Simulation summary

interstitial H near the Al2O3/Ge(001) interface, 2.2 Å into the Ge from interface 2, the lower (001) face of Ge against Al2O3, bonded to 1 O at charge +1, bonded to 1 Ge at charge -1 by HISS (remark: one site in one model; a metastable level in HSE06; the same calculation in HSE06 missed its lab check) → Fermi energy relative to the Ge VBM at which charge states 0 and -1 are equally stable 0.51 eV
V_O defect in the interface region of HfO2 on Ge(001), 0.4 Å into the amorphous HfO2 from interface 1, the upper (001) face of Ge against HfO2 by HISS (remark: one site in one model; a metastable level in HSE06; includes a wider rearrangement of the stack; the same calculation in HSE06 missed its lab check) → Fermi energy relative to the Ge VBM at which charge states -1 and -2 are equally stable 0.86 eV
Sb_Ge at a Ge dangling-bond site backed by three Ge atoms near the Ge(001)/GeO2 interface, 1.4 Å into the Ge from interface 2 by HISS (remark: one site in one model; one charge is only metastable; an unsure charge correction; the same calculation in HSE06 missed its lab check) → Fermi energy relative to the Ge VBM at which charge states 0 and -2 are equally stable 1.13 eV